Calculated properties

formula	symmetry	case	theory	volume [Å³/atom]
cubic FeGa4	No. 229	-	PET-OMat-S (machine-learned potential)	17
NiO8ICl	R3	-	DFT (LDA)	13
trigonal Ge2PbSeTe2	No. 156	-	DFT (LDA)	26
rhombohedral MgSe2Sr	No. 166	under biaxial strain of -0.75% in the (0001) plane	DFT-PBEsol	25